Ag2 S4 Si1 Sr1 (I-42m, No. 121); r2SCAN+rVV10; calculated density: 4.43 g/cm³; decomposition energy ΔE_d (compound minus competing phases): -12 meV per atom; cohesive energy: 4.20 eV atom⁻¹ [measured: density 4.379 g/cm³ (tetragonal, X-ray density)]
Ba1 Pt4 (R-3m, No. 166); revTPSS; calculated density: 15.82 g/cm³; DOS(E_F): 0.53 per eV per atom
As8 Pd9 (Fm-3m, No. 225); r2SCAN+rVV10; calculated density: 7.88 g/cm³; cohesive energy: 4.04 eV atom⁻¹; DOS(E_F): 0.368 per eV per atom
N1 Sb1 Si1 (Pca2_1, No. 29); r²SCAN; calculated density: 4.06 g/cm³; decomposition energy ΔE_d (compound minus competing phases): 163 meV per atom; cohesive energy: 4.59 eV atom⁻¹
Cu1 F8 Nb1 (P2/c, No. 13); r2SCAN+rVV10; calculated density: 4.05 g/cm³; decomposition energy ΔE_d (compound minus competing phases): 28 meV per atom; cohesive energy: 4.47 eV atom⁻¹
Ba8 O24 Ta1 W3 Zn4 (Pm-3m, No. 221); r²SCAN; calculated density: 7.63 g/cm³; decomposition energy ΔE_d (compound minus competing phases): 20 meV per atom; cohesive energy: 5.75 eV atom⁻¹; DOS(E_F): 0.33 per eV per atom
ScVO4 (Pnma); r2SCAN+rVV10; calculated density: 3.41 g/cm³; cohesive energy: 6.55 eV atom⁻¹ [measured: ScVO4 (I41/amd): density 3600 kg/m³, or 3.6 g/cm³]
Ge2 Mo1 Nb1 Sb2 (Pmma, No. 51); r²SCAN; calculated density: 8.56 g/cm³; decomposition energy ΔE_d (compound minus competing phases): 70 meV per atom; cohesive energy: 4.32 eV atom⁻¹; DOS(E_F): 0.44 per eV per atom
Al3 Co1 Nb2 (R-3m, No. 166); r²SCAN; calculated density: 6.07 g/cm³; decomposition energy ΔE_d (compound minus competing phases): 10 meV per atom; cohesive energy: 5.19 eV atom⁻¹; DOS(E_F): 0.50 per eV per atom
Mo6ZnP (Pm-3); r²SCAN; calculated density: 9.58 g/cm³; decomposition energy ΔE_d (compound minus competing phases): 56 meV per atom; cohesive energy: 4.97 eV atom⁻¹; DOS(E_F): 0.45 per eV per atom
Al3 Ge3 H1 Na4 O12 (P-43n, No. 218); r²SCAN; calculated density: 2.76 g/cm³; decomposition energy ΔE_d (compound minus competing phases): 43 meV per atom; cohesive energy: 5.00 eV atom⁻¹
alpha-quartz-type FePO4 (P3121); r²SCAN; calculated density: 3.01 g/cm³; decomposition energy ΔE_d (compound minus competing phases): 10 meV per atom; cohesive energy: 5.34 eV atom⁻¹ [measured: density 3.05 g/cm³ (α)]